DFT results

compound & case & functional & remark & result \\
\hline
lone platinum (Pt) atom on free-standing pristine monolayer 1H-WSe$_{2}$, lattice stretched 2% in both in-plane directions & - & rev-vdW-DF2 on r2SCAN+rVV10 geometries & the same calculation in r2SCAN+rVV10 missed its lab check & E$_{bind}$ at the most favourable binding site, free-atom reference, positive when bound 2.84 eV \\
Al(C2H5)(hfac) adsorbed on Al/Cu-terminated η2-CuAl(001) (axes b < c < a) & hfac: hexafluoroacetylacetonate & rev-vdW-DF2 & - & longest aluminum-oxygen bond length in the adsorbate 1.90 angstrom; longest oxygen-carbon bond length in the adsorbate 1.46 angstrom; longest carbon-fluorine bond length in the adsorbate 1.38 angstrom \\